crystal, case, method, remark, shortest N–N interatomic distance across the vacancy [Å]
Ta vacancy in a stack of amorphous HfO2 between TaN(001) electrodes, "interface 1, electrode-side interfacial plane, coordination 5 N + 1 O, 8.0×10^13 cm^-2", r²SCAN, one site in one model, 3.10
Ti vacancy in a stack of monoclinic HfO2(010) between TiN(001) electrodes, "interface 1, electrode-side interfacial plane, coordination 5 N + 1 O, 9.4×10^13 cm^-2", r²SCAN, one site in one model, 2.99